Simulation summary

cubic iridium [Fm-3m], N-O pair, with N interstitial and O substituting off-center for Ir,, 108-atom host supercell, solutes separated by 2.36 Å, no host atom adjacent to both, 3 iridium atoms around N and 3 around O; RPBE on rescaled r²SCAN geometries (remark: not checked against measurements; may include binding to the vacancy beside O; the interaction reaches far, so further shells and periodic images may matter); binding energy E_b (positive values indicate an attractive interaction) 0.815 eV
cubic copper [Fm-3m], Zr_Cu-H_i pair, supercell size: 108 sites; PBEsol on rescaled r²SCAN geometries (remark: not checked against measurements); binding energy E_b in the most energetically favorable arrangement identified (positive values indicate attraction) 0.029 eV